First-principles data

crystal  symmetry  case  theory  surface formation energy [J/m2]
ScAlN2  P3m1  (11-20) surface, 5.0 Å film  PET-OMAD-S (machine-learned potential)  1.66
Zr4CN3 (11-20)  R-3m  4.9 Å film  PET-OMAD-S (machine-learned potential)  3.15
ordered TiGe0.5Si1.5 (110)  C222_1  6.0 Å film  PBEsol  1.90
InBi (110)  F-43m  9.7 Å film  PBE  0.25